Calculated properties

At the r2SCAN+rVV10//rev-vdW-DF2 level, the reaction cyclo[C(CO)CHCHCHCH]* → cyclo[C(CO)CCHCHCH]* + H* on Pt(111) (remark: the same calculation in rev-vdW-DF2 missed its lab check) shows an energy barrier for the surface reaction from the adsorbed initial state of 1.34 eV and a transition-state energy referenced to the vapour-phase reactant of -2.43 eV.
At the rev-vdW-DF2 level, the Si₂Cl₆* → 2 SiCl₃* reaction on silicon-terminated TaSi₂(101̄2) carrying a 2.6 nm⁻² N(CH₃)₂ precoverage (1.53 nm² cell) (remark: this method missed its lab check on clean surfaces' barriers; a lower path, on which other bonds change too, may exist; only an estimate, as no saddle converged) shows an energy barrier for the surface reaction from the adsorbed initial state of 1.36 eV, a transition-state energy referenced to the vapour-phase reactant of 0.67 eV and a change in apparent activation energy relative to the clean surface, both measured from the gas phase of 0.58 eV.
According to r2SCAN+rVV10//rev-vdW-DF2, the reaction Ru(tmm)(CO)* → Ru(tmm)* + CO* on Al/Ru-terminated RuAl(110) (tmm: trimethylenemethane) (remark: the same calculation in rev-vdW-DF2 missed its lab check; the slab's lower magnetic state isn't used) has an energy barrier for the surface reaction from the adsorbed initial state of 0.21 eV.
According to RPBE//rev-vdW-DF2, CHC(ads) → C2(ads) + H(ads) on Ti₅Si₃(0001) with mixed Si/Ti termination (remark: the program warned about an electronic state) has an energy barrier for the surface reaction from the adsorbed initial state of 1.42 eV.
According to RPBE//rev-vdW-DF2, SiCl₄* → SiCl₃* + Cl* on Ni/Si-terminated NiSi(111) with 1.3 iPr-amd per nm² (1.54 nm² cell, iPr-amd: N,N'-diisopropylacetamidinate) (remark: DFT didn't follow the whole path; the reactant is unbound in this method, so this means little) has an energy barrier for the surface reaction from the adsorbed initial state of 1.54 eV.
According to r2SCAN+rVV10//rev-vdW-DF2, the reaction Co(acac)2* → Co(acac)* + acac* on Co/Si-terminated CoSi(100) precovered with 10.2 H per nm² (1.56 nm² cell, acac: acetylacetonate) (remark: the same calculation in rev-vdW-DF2 missed its lab check on clean surfaces' barriers; the energy of spin polarization is rev-vdW-DF2's; DFT didn't follow the whole path; the slab's lower magnetic state isn't used; may be off by tenths of an eV, from the treatment of spin; may be bound too weakly, as this method favours another spin) has an energy barrier for the surface reaction from the adsorbed initial state of 1.86 eV.
According to r2SCAN+rVV10//rev-vdW-DF2, the AlHI* → AlI* + H* step on the (001) face of Al/Cu-terminated η2-CuAl, indexed with b < c < a (remark: the same calculation in rev-vdW-DF2 missed its lab check) has an energy barrier for the surface reaction from the adsorbed initial state of 0.79 eV.
At the rev-vdW-DF2 level, the reaction CH3OH* → CH3O* + H* on Rh(111) precovered with 1.9 acac per nm² (1.57 nm² cell, acac: acetylacetonate) (remark: this method missed its lab check on clean surfaces' barriers; the barrier may be too high, as the path starts above the reactants' lowest state) shows an energy barrier for the surface reaction from the adsorbed initial state of 1.09 eV and a reverse activation energy relative to the separately adsorbed products of 0.91 eV.
At the rev-vdW-DF2 level, the conversion of adsorbed N₂H₄ to adsorbed NH₂NH plus adsorbed hydrogen on Ir(111) covered beforehand by 1.9 hfac per nm² (1.61 nm² cell, hfac: hexafluoroacetylacetonate) (remark: this method missed its lab check on clean surfaces' barriers; the barrier may be too high, as the path starts above the reactants' lowest state) shows an energy barrier for the surface reaction from the adsorbed initial state of 1.16 eV and a reverse activation energy relative to the separately adsorbed products of 1.06 eV.
According to optB88-vdW//rev-vdW-DF2, the reaction TiCp2* → Ti(cyclo[CCHCHCHCH])(Cp)* + H* on Si/Ti-terminated C54-TiSi2(131) (axes a < b < c) (remark: the same calculation in rev-vdW-DF2 missed its lab check; an adsorbate's ring lies on the surface, and has nearly left its metal) has an energy barrier for the surface reaction from the adsorbed initial state of 0.93 eV.
At the r2SCAN+rVV10//rev-vdW-DF2 level, the surface reaction AlH(CH₃)₂* → Al(CH₃)₂* + H* over Al₃Sc(111) (Al/Sc termination) at a Me-amd coverage of 2.5 per nm² (2.03 nm² cell, Me-amd: N,N'-dimethylacetamidinate) (remark: the same calculation in rev-vdW-DF2 missed its lab check on clean surfaces' barriers) shows an energy barrier for the surface reaction from the adsorbed initial state of 0.03 eV, a reverse activation energy relative to the separately adsorbed products of 0.34 eV and a transition-state energy referenced to the vapour-phase reactant of -1.87 eV.
According to optB88-vdW//rev-vdW-DF2, the reaction Si(CH3)3(N(C(CH3)(NCH3))(CH3))* → Si(CH3)2(N(C(CH3)(NCH3))(CH3))* + CH3* on Co(0001) (remark: the same calculation in rev-vdW-DF2 missed its lab check) has an energy barrier for the surface reaction from the adsorbed initial state of 0.89 eV and a transition-state energy referenced to the vapour-phase reactant of -0.54 eV.
According to rev-vdW-DF2, the reaction Ti(N(CH3)2)2Cl2* → Ti(CH3NCH2)(N(CH3)2)Cl2* + H* on Al-terminated γ-TiAl(110) precovered with 5.8 C2H5 per nm² (1.37 nm² cell) (remark: this method missed its lab check on clean surfaces' barriers; the surface itself rearranges; may include a further rebuilding of the surface) has an energy barrier for the surface reaction from the adsorbed initial state of 2.02 eV and a transition-state energy referenced to the vapour-phase reactant of 1.45 eV.
According to r2SCAN+rVV10//rev-vdW-DF2, the reaction Al(C2H5)3* → Al(C2H5)2* + C2H5* on Al/Ni-terminated NiAl(110) precovered with 0.6 iPr-amd per nm² (1.64 nm² cell, iPr-amd: N,N'-diisopropylacetamidinate) (remark: the same calculation in rev-vdW-DF2 missed its lab check on clean surfaces' barriers) has an energy barrier for the surface reaction from the adsorbed initial state of 0.28 eV and a transition-state energy referenced to the vapour-phase reactant of -1.19 eV.
At the optB88-vdW//rev-vdW-DF2 level, the elementary step *MoOI → *MoI + *O on tetragonal-phase MoSi₂(110) with mixed Mo/Si termination (remark: the same calculation in rev-vdW-DF2 missed its lab check; the saddle has no imaginary mode on a rigid slab) shows an energy barrier for the surface reaction from the adsorbed initial state of 1.07 eV.
At the RPBE//rev-vdW-DF2 level, the reaction CH4* → CH3* + H* on Ru(10-15) precovered with 7.4 CH3 per nm² (1.35 nm² cell) (remark: the reactant is unbound in this method, so this means little) shows an energy barrier for the surface reaction from the adsorbed initial state of 1.54 eV.
According to optB88-vdW//rev-vdW-DF2, the AlH₂I* → AlHI* + H* step on a θ-CuAl₂(101) slab with mixed Al/Cu termination (remark: the same calculation in rev-vdW-DF2 missed its lab check) has an energy barrier for the surface reaction from the adsorbed initial state of 0.20 eV and a transition-state energy referenced to the vapour-phase reactant of -1.38 eV.
At the RPBE//rev-vdW-DF2 level, the reaction Zr(CH3NCH2)(N(CH3)2)3* → Zr(N(CH3)2)3* + CH3NCH2* on Al-terminated D023-ZrAl3(110) shows an energy barrier for the surface reaction from the adsorbed initial state of 1.01 eV.
According to rev-vdW-DF2, the reaction SiH2Cl2* → SiH2Cl* + Cl* on Si-terminated MnP-type RhSi(011) (axes b < a < c) precovered with 4.4 CH2CHCH2 per nm² (1.58 nm² cell) (remark: this method missed its lab check on clean surfaces' barriers; the barrier may be too high, as the path starts above the reactants' lowest state; the layer rearranges into a higher form than its reference, and a lower one may exist) has an energy barrier for the surface reaction from the adsorbed initial state of 2.44 eV and a transition-state energy referenced to the vapour-phase reactant of 2.08 eV.
According to rev-vdW-DF2, the reaction NH₃* → NH₂* + H* on Ru/Si-terminated CsCl-type RuSi(110) precovered with 6.2 N per nm² (0.97 nm² cell) (remark: this method missed its lab check on clean surfaces' barriers; the surface itself rearranges) has an energy barrier for the surface reaction from the adsorbed initial state of 1.41 eV and a change in apparent activation energy relative to the clean surface, both measured from the gas phase of -0.40 eV.
According to rev-vdW-DF2, CHOH* → HCO* + H* on the Si-terminated Mo₅Si₃(110) surface (remark: this method missed its lab check) has an energy barrier for the surface reaction from the adsorbed initial state of 0.78 eV.
According to RPBE//rev-vdW-DF2, the reaction Mo(CH2CHCH2)Cp(CO)2* → Mo(CH2CHCH2)Cp(CO)* + CO* on Mo(110) precovered with 9.1 NH per nm² (1.75 nm² cell) (remark: the layer has a lower arrangement that the search missed; the reactant is unbound in this method, so this means little) has an energy barrier for the surface reaction from the adsorbed initial state of 0.97 eV.
At the RPBE//rev-vdW-DF2 level, the reaction Ni(CH2CHCH2)(Cp)* → Ni(cyclo[CCHCHCHCH])(CH2CHCH2)* + H* on Ni-terminated δ-Ni2Si(100) (axes b < a < c) precovered with 5.7 CH3 per nm² (1.05 nm² cell) (remark: the layer rearranges into a higher form than its reference, and a lower one may exist; the barrier may be too low, as DFT didn't follow the whole path; the reactant is unbound in this method, so this means little) shows an energy barrier for the surface reaction from the adsorbed initial state of 0.85 eV.
At the rev-vdW-DF2 level, Al(CH₃O)* dissociation to Al* + CH₃O* on the Al-terminated (110) surface of Al₃Ta (remark: this method missed its lab check) shows an energy barrier for the surface reaction from the adsorbed initial state of 0.27 eV.